Calculated properties

We ran ωB97M-V/SMD//B3LYP-D4 with no outer waters on the uncharged aqueous species [HfBr(OH)3(H2O)2] (distorted octahedral coordination, spin singlet) and found that its WBI(Hf–Br) is 0.59, its minimum Hf–OH Wiberg bond order is 0.84, its largest Hf–O(hydroxo) Wiberg bond index is 0.89, its lowest Hf–H2O bond order (Wiberg) is 0.30 and its maximum Hf–OH₂ Wiberg bond index is 0.31.